{"compound": "Pt2CuIn", "space_group": "Pmmm", "method": "LDA (VWN)", "remark": "doubtful: it includes the strain energy of another functional's geometry", "total-energy difference E − E_I4/mmm [meV per atom]": 44.62}
{"compound": "RuIr3", "space_group": "#65", "method": "PET-OMAD-S (machine-learned potential)", "total-energy difference E − E_I4/mmm [meV per atom]": 7.56}